- ReO3-type tungsten(VI) oxide, -2% biaxial strain in the (110) plane: DFT-PBE (remark: without LO-TO splitting) highest zone-center phonon frequency 643 cm⁻¹